With r2SCAN with HSE06 band edges, we obtain for the gold vacancy in silver gold indium oxide AgAuIn₂O₄ (space group P6̄m2) a N_unpaired (q = 0) of 1 and a N_unpaired (q = -1) of 0.00. With DFT-HSE06, we obtain for the (110) surface of Cu2InAlTe4 (space group I-4) (ending in CuInTe2 over Te, from the bulk band edges) an electron affinity χ of 3.71 eV. Calculations on the (101) surface plane of strontium copper germanide SrCu₂Ge₂ (space group I4/mmm) (terminated by half a layer of Sr over Cu) with DFT-r2SCAN yield a specific surface energy of 1.04 J/m^2. Calculations on a (102)-oriented BeZnGe₂As₄ surface (space group I4̄2m) (terminated by As over BeZnGe₂As₂) with DFT-r2SCAN yield a specific surface energy of 0.79 J/m^2. With DFT-r2SCAN, we obtain for a (021)-oriented intermetallic ScCo₆Al₅ surface (space group Cmmm) (terminated by half a layer of Sc over Co) a vertical relaxation of surface scandium (negative towards the centre of the slab) of 0.06 angstrom. With r2SCAN+rVV10, we obtain for the (001) surface of CsBi2Br7 (space group P-1) (ending in Br over Br and Bi, from the bulk band edges) an electron affinity χ of 4.09 eV. With DFT-HSE06, we obtain for interstitial gallium in indium gallium nitride InGaN₂ (space group I4̄2d) (remark: further charges may be stable) a (3+/2+) CTL above the VBM of 1.41 eV, a (3+/2+) CTL below the CBM of 0.09 eV, a (2+/+) CTL above the VBM of 1.46 eV, a (2+/+) CTL below the CBM of 0.04 eV, a (+/0) CTL above the VBM of 1.49 eV and a (+/0) CTL below the CBM of 0.01 eV. Calculations on interstitial silicon in SrSi₇N₁₀ (space group Pc) (in the growth that favours it most) with r2SCAN with HSE06 band edges yield a midgap formation energy of 3.46 eV. With DFT-r2SCAN, we obtain for a neutral Pd vacancy in LaPdIn2 (space group Cmcm) (Pd-rich) an unrelaxed E_form of 2.12 eV and a change in total magnetic moment of 0.0 Bohr magnetons. Calculations on O on F's site in TmMoO4F (space group C2/m) with r2SCAN with HSE06 band edges (remark: further charges may be stable) yield a N_unpaired (q = +1) of 0.00, a N_unpaired (q = 0) of 1 and a N_unpaired (q = -1) of 0.00. Calculations on the (001) surface plane of CoFeO(PO₄) (space group Pnma) (terminated by 2 O over Fe, from the bulk band edges) with DFT-HSE06 yield an electron affinity χ of 3.99 eV. Calculations on a lanthanum substitutional on mercury in mercury zinc sulfide HgZnS₂ (space group P4̄m2) with DD-RSH-CAM yield a (+/0) CTL above the VBM of 1.91 eV and a (+/0) CTL below the CBM of 0.00 eV. Calculations on a (010)-oriented johachidolite CaAlB₃O₇ surface (terminated by BO over 2 O, from the bulk band edges) with DFT-r2SCAN yield an IP of 8.52 eV. With r2SCAN+rVV10, we obtain for PuHI₂ (space group R3m) an E_exfol of 15.1 meV/Å², an E_exfoliation of 54 meV atom⁻¹, an IE (monolayer) of 5.36 eV and an electron affinity of an isolated layer of 4.66 eV. With DFT-r2SCAN, we obtain for the (110) surface of KYW2O8 (space group C2/c) (ending in O over 2 O) a specific surface energy of 0.71 J/m^2. Calculations on neodymium tritelluride (NdTe₃) (space group Cmcm) with r2SCAN+rVV10 yield a N(EF) with SOC of 0.24 per eV per atom. Calculations on a (201̄)-oriented Ag₂CdGeTe₂Se₂ surface (space group C2) (terminated by Ag over Se, from the bulk band edges) with DFT-HSE06 yield an electron affinity χ of 5.13 eV. Calculations on a (0001)-oriented alpha-boron surface (terminated by B over B and B) with DFT-r2SCAN yield a vertical relaxation of surface boron (negative towards the centre of the slab) of -0.37 angstrom. With r2SCAN+rVV10, we obtain for the (110) surface plane of strontium tin sulfide Sr₂SnS₄ (space group Ama2) (terminated by S over 3 S) a height of occupied surface states above the valence-band maximum (VBM) of 0.13 eV and a scalar surface stress ½ Tr f (positive if tensile) of 0.7 N/m. Calculations on Cuᵢ migration in anti-ReO3 copper nitride (ion charge: 1, path: the easiest) with HSE06 on a learned potential's paths yield a migration energy of 1.24 eV. Calculations on C on O's site in monoclinic Y2O3 (space group C2/m) (site 2a at 0 0 0, in the growth that favours it most) with r2SCAN with HSE06 band edges yield a midgap formation energy of 3.03 eV. With DFT-HSE06, we obtain for an iron substitutional on niobium in fergusonite yttrium niobate (space group C2/c) a (2−/3−) CTL above the VBM of 4.52 eV and a (2−/3−) CTL below the CBM of 0.72 eV. Calculations on a thulium substitutional on barium in Ruddlesden-Popper Ba₂ZrO₄ (in the growth that favours it most) with r2SCAN with HSE06 band edges (remark: further charges may be stable) yield a charge-state +1 formation energy (EF at the VB maximum) of -2.14 eV and a charge-state 0 formation energy (EF at the VB maximum) of 2.46 eV. Calculations on the (011) surface plane of silver zinc aluminum fluoride Ag₂ZnAlF₇ (space group Imma) (terminated by 2 F over F, from the bulk band edges) with DFT-r2SCAN yield an IP of 7.29 eV.